Simulation summary

Q: What does DFT-HSE06 give for Ca on Ga's site next to Zn on Ga's site in beta-Ga2O3 [C2/m] (charge -1, spin 1/2, on the Ga site with 4 O at a mean 1.84 Å and the Ga site with 6 O at a mean 2.00 Å, about C1 symmetry, nucleus: O with 1 Ga at 1.86 Å, 1 Zn at 1.97 Å and 1 Ca at 2.24 Å, with the most spin)?
A: The net p spin on the atom (in its PAW sphere) is 0.655 electrons.

Task: estimate the DFT-HSE06 result for the Si–Mg complex (Si<sub>Al</sub>–Mg<sub>Al</sub>) in sapphire (alumina) (charge -1, spin 1/2, about C1 symmetry, nucleus: O with 3 Al at 1.79 to 1.92 Å, 2.32 Å from the atom with the most spin) (remark: this charge is never the stable one).
Answer: net p spin on the atom (in its PAW sphere) 0.050 electrons

Q: What does DFT-HSE06 give for the H–Ca complex (H<sub>i</sub>–Ca<sub>Y</sub>) in cubic yttrium oxide [Ia-3, #206] (charge -1, spin 1/2, on the Y site with 6 O at a mean 2.28 Å, about C1 symmetry, nucleus: O with 4 Y at 2.26 to 2.31 Å and 1 H at 2.50 Å, 2.5 Å from the atom with the most spin) (remark: this charge is never the stable one)?
A: The net p spin on the atom (in its PAW sphere) is 0.044 electrons.

Q: What does DFT-HSE06 give for W on Hf's site next to a vacancy of O in monoclinic HfO2 [P21/c] (charge -2, spin 1, on the O site with 3 Hf at a mean 2.08 Å, about C1 symmetry, nucleus: O with 3 Hf at 2.05 to 2.12 Å, 3.31 Å from the atom with the most spin) (remark: the ground state is unsure)?
A: The net p spin on the atom (in its PAW sphere) is 0.012 electrons.

Q: What does DFT-HSE06 give for the Al–Al complex (Al<sub>Si</sub>–Al<sub>Si</sub>) in sinoite (disilicon dinitride oxide) (charge 0, spin 1, about C1 symmetry, nucleus: N with 2 Si at 1.76 to 1.77 Å and 1 Al at 1.89 Å, 2.91 Å from the atom with the most spin)?
A: The net p spin on the atom (in its PAW sphere) is 0.474 electrons.

Q: What does DFT-HSE06 give for the N–Mg complex (N<sub>O</sub>–Mg<sub>Hf</sub>) in HZO (HfZrO<sub>4</sub>) [Pc, #7] (polar orthorhombic phase, Hf and Zr in alternate (001) planes, charge +2, spin 1/2, on the O site with 2 Hf and 1 Zr at a mean 2.11 Å, about C1 symmetry, nucleus: N with 2 O at 1.34 to 1.36 Å, 1 Mg at 2.30 Å and 1 Hf at 2.31 Å, part of the defect and with the most spin)?
A: The net p spin on the atom (in its PAW sphere) is 0.433 electrons.

Task: estimate the DFT-HSE06 result for the vacancy–Y complex (V<sub>O</sub>–Y<sub>Zr</sub>) in baddeleyite (zirconia) (charge 0, spin 1/2, on the O site with 3 Zr at a mean 2.09 Å, about C1 symmetry, nucleus: O with 3 Zr at 2.05 to 2.20 Å, 3.77 Å from the atom with the most spin).
Answer: net p spin on the atom (in its PAW sphere) 0.004 electrons